With r2SCAN, we obtain for GaSi4H3Se [P21/m] an elastic shear modulus of 13 GPa and a Young modulus of 31 GPa.

Calculations on BiTe₂ (10-10) [P-3m1, no. 164] with r²SCAN+rVV10 yield a work function of 4.3 eV.